Computed values

1. I elimination from adsorbed SiH₂I₂ to adsorbed SiH₂I on Si-terminated NiSi₂(111) already carrying 6.1 I/nm², slab cell with a surface area of 1.15 nm²: rev-vdW-DF2 dTS(I-Si), breaking bond 2.82 angstrom, ν‡ (magnitude of the imaginary frequency, fixed slab) 137 cm-1, transition-state net Bader charge of the adsorbate -0.07 e, ZPE correction to the forward barrier -0.05 eV